First-principles data

Nb2La2SrO9 (space group I4/mmm) was studied in PBE0, where its calculated smallest direct gap equals 3.989 eV.